Computed values

formula	symmetry	case	method	result
C2Nb2Zr	Immm	-	DFT-PBEsol	volume 13.8 Å³ per atom
Sb2SSe2	R3m	sheet, 3 layers	rVV10	cleavage energy 0.44 J/m²
Al2GeNi5	C2/m	point defect Zn_Al, 1-in-8 replacement	DFT-PBEsol	substitution energy 0.61 eV
BaNiPdZn	R3m	(11-20) surface plane, film thickness 6.5 Å	DFT-PBEsol	surface energy 1.01 J/m²